DFT results

compound & theory & remark & energy penalty for substitutional occupancy by H relative to its most stable state there [eV] & E(H_i) − E(most stable H state there) [eV] \\
\hline
H diffusion along the symmetric tilt grain boundary of hcp Ti with boundary plane (10$\bar{1}$1) and tilt axis [1$\bar{2}$10] & GGA-PBEsol & the same calculation in r2SCAN missed its lab check & 1.15 & 0.00 \\